DFT results

Formula & Symmetry & Functional & Bulk modulus B0 [GPa] & experiment \\
\hline
Hf3Zr2Nb3N8 & Cmme & r2SCAN & 280 & - \\
LiCu6O8 & Pc & r2SCAN & 77 & - \\
SrSc2Te4 & Pnma & r2SCAN+rVV10 & 49 & - \\
Ba4MnRh4Cu & P2/m & r2SCAN & 19 & - \\
1T-cobalt diselenide & - & r2SCAN & 56 & - \\
cubic trihafnium tetranitride & I-43d & PBEsol & 252 & bulk modulus 250 GPa (cubic Th3P4 type, approximate, preliminary, pressure derivative fixed at 4) \\
HfTiGe2AsTe & P4/nmm & r2SCAN+rVV10 & 67 & - \\
GaAs3O9 & Cc & r2SCAN & 56 & - \\
CoSbAs & P21/c & r2SCAN+rVV10 & 129 & - \\
MgHfSe3 & P6322 & r2SCAN & 83 & - \\
Mn3Fe4Co9 & Pm-3m & r2SCAN & 196 & - \\
KBa7Sc4Nb4O24 & P-43m & PBEsol & 157 & - \\
Ra2InTaO6 & Fm-3m & r2SCAN & 154 & - \\
ThCu4Al8 & I4/mmm & r2SCAN & 115 & - \\
Ca2GeS3 & P-3m1 & r2SCAN+rVV10 & 66 & - \\
scandium carbodiimide & P63/mcm & r2SCAN & 42 & - \\
Cd2P3Cl & C2/c & r2SCAN+rVV10 & 53 & - \\
RaSr2Ge2Si2Se & I4cm & r2SCAN+rVV10 & 40 & - \\
LiBaBeO(BO3) & P31c & r2SCAN & 101 & - \\
Li2SrAl2O2N2 & P42/m & r2SCAN & 116 & - \\
TiSn3O8 & Pmm2 & r2SCAN & 196 & - \\
PbCeSi2O8 & I-4m2 & r2SCAN & 153 & - \\
SnGeTe2 & P21/c & r2SCAN+rVV10 & 26 & - \\
Cs2MgCl4 & Pnma & r2SCAN+rVV10 & 15 & - \\